Computed values

compound & system & theory & remark & result \\
\hline
SiO2 on a 4H-SiC(1-100) substrate & Si atom (bonded to 2 O at 1.64 to 1.66 Å, 1 C at 1.87 Å and 1 Si at 2.51 Å; 1.5 Å from the defect's centre; 0.4 Å into the amorphous SiO2 from the interface) at an O vacancy (charge 0; 0.3 Å into the amorphous SiO2 from the interface) in a stack & HSE06 ΔSCF & atoms' shifts narrowly missed their lab check; one small model of the interface; the frozen core made Si's shifts 12% too large in test molecules & core-level Si 2p binding-energy shift (relative to the same atom without the defect) -0.72 eV \\
SiO2/Si(001) under 1.5% biaxial compressive strain & Si atom (bonded to 3 Si at 2.34 to 2.37 Å; 2.2 Å from the defect's centre; 3.3 Å into the Si from the interface) at a Si vacancy (charge 0; 2.1 Å into the Si from the interface) in a stack & PBEsol ΔSCF on HSE06 geometries & atoms' shifts narrowly missed their lab check; one small model of the interface; the frozen core made Si's shifts 12% too large in test molecules & core-level Si 2p binding-energy shift (relative to the mean line inside the Si without the defect) -0.69 eV; initial-state part of the Si 2p shift (relative to the mean line inside the Si without the defect) -0.63 eV; final-state (screening) part of the Si 2p shift (relative to the mean line inside the Si without the defect) -0.06 eV \\